Task: estimate the DFT (PBE) result for Nb2MnCoSb2 (space group R3m).
Answer: elastic stiffness coefficient c13 115.2 GPa, elastic stiffness coefficient c33 253.7 GPa, elastic stiffness coefficient c44 87.42 GPa, isotropic Poisson ratio (VRH) 0.293, longitudinal sound velocity vl (polycrystalline) 5.585 km/s and polycrystalline transverse sound velocity 3.023 km/s

Task: estimate the DFT (PBEsol) result for PbSiS4 (space group I-4).
Answer: elastic stiffness coefficient c13 17.69 GPa, elastic stiffness coefficient c33 30.65 GPa and elastic stiffness coefficient c44 17.04 GPa

Task: estimate the DFT (PBEsol) result for MgGeN2 (space group R-3m).
Answer: elastic stiffness coefficient c13 54.90 GPa, elastic stiffness coefficient c33 435.5 GPa, elastic stiffness coefficient c44 131.4 GPa, isotropic Poisson ratio (VRH) 0.194, longitudinal sound velocity vl (polycrystalline) 8.570 km/s and polycrystalline transverse sound velocity 5.278 km/s

Q: What does PBE+D3(BJ) give for hexagonal Al2SeS (space group P-6m2)?
A: The elastic stiffness coefficient c13 is 9.65 GPa, the elastic stiffness coefficient c33 is 37.75 GPa, the elastic stiffness coefficient c44 is 8.94 GPa and the isotropic Poisson ratio (VRH) is 0.249.

Task: estimate the optB88-vdW result for trigonal SiSSe (space group P3m1) (keeping the GeSSe lattice).
Answer: elastic stiffness coefficient c13 6.44 GPa, elastic stiffness coefficient c33 23.82 GPa, elastic stiffness coefficient c44 12.08 GPa and isotropic Poisson ratio (VRH) 0.197

Task: estimate the PBE+D3(BJ) result for rhombohedral La4S3Te3 (space group R3m).
Answer: elastic stiffness coefficient c13 20.47 GPa, elastic stiffness coefficient c33 35.14 GPa, elastic stiffness coefficient c44 8.20 GPa and isotropic Poisson ratio (VRH) 0.318

Q: What does DFT (PBEsol) give for tetragonal TiNbN2 (space group P4/mmm)?
A: The elastic stiffness coefficient c13 is 135.5 GPa, the elastic stiffness coefficient c33 is 703.8 GPa, the elastic stiffness coefficient c44 is 129.5 GPa, the isotropic Poisson ratio (VRH) is 0.269, the longitudinal sound velocity vl (polycrystalline) is 8.836 km/s and the polycrystalline transverse sound velocity is 4.971 km/s.

Q: What does GFN1-xTB (tight binding) give for WMo3S8 (space group P-6m2) (remark: doubtful: it relaxed to a cell whose proportions differ from the given one's by over 8%)?
A: The elastic stiffness coefficient c13 is 12.26 GPa, the elastic stiffness coefficient c33 is 82.50 GPa, the elastic stiffness coefficient c44 is 7.84 GPa and the isotropic Poisson ratio (VRH) is 0.291.